First-principles data

Al_C at a C dangling-bond site backed by three Si atoms near the SiO2/4H-SiC{0001} interface, 0.9 Å into the 4H-SiC from its (000-1) carbon-face interface with SiO2 (interface 2) by TASK (remark: one site in one model; its depth differs with its charge; the same calculation in HSE06 missed its lab check) -> transition level above valence band of 4H-SiC (0/-1) 2.57 eV